Simulation summary

InNbO3 (space group #148) / DFT-r2SCAN / total magnetic moment per atom 0.00 Bohr magnetons per atom
HgBeO2 (space group #66) / r²SCAN+rVV10 / total magnetic moment per atom 0.00 Bohr magnetons per atom
1T-ZrS2 (space group P-3m1) / DFT-r2SCAN / total magnetic moment per atom 0.00 Bohr magnetons per atom
Al2SbAs (space group P-4m2) / r²SCAN+rVV10 / total magnetic moment per atom 0.00 Bohr magnetons per atom
NiScO2 (space group #166) / r²SCAN+U / total magnetic moment per atom 0.00 Bohr magnetons per atom
Ho2CrO2S4 (space group #11) / r²SCAN+rVV10 (remark: 4f moments left out; the magnetic order is undecided) / total magnetic moment per atom 0.33 Bohr magnetons per atom
CoWO4(CO2) (space group #7) / r²SCAN+U+rVV10 / total magnetic moment per atom 0.00 Bohr magnetons per atom
CuW2O6 (space group #14) / DFT-r2SCAN / total magnetic moment per atom 0.00 Bohr magnetons per atom
Al4O5 (space group P21) / DFT-r2SCAN / total magnetic moment per atom 0.00 Bohr magnetons per atom
NiMnTi2N4 (space group #123) / DFT-r2SCAN / total magnetic moment per atom 0.44 Bohr magnetons per atom
CoGeS4 (space group P1) / r²SCAN+rVV10 (remark: the magnetic order is undecided) / total magnetic moment per atom 0.09 Bohr magnetons per atom
Zr3OsB4 (space group #47) / DFT-r2SCAN / total magnetic moment per atom 0.00 Bohr magnetons per atom
double perovskite Nd2ZnIrO6 / DFT-r2SCAN (remark: 4f moments left out) / total magnetic moment per atom 0.00 Bohr magnetons per atom
BiNbSbSe6 (space group #2) / r²SCAN+rVV10 / total magnetic moment per atom 0.00 Bohr magnetons per atom
GdAlO2 (space group R-3m) / DFT-r2SCAN (remark: the magnetic order is undecided) / total magnetic moment per atom 0.00 Bohr magnetons per atom
Co2Ga (space group #139) / DFT-r2SCAN / total magnetic moment per atom 1.08 Bohr magnetons per atom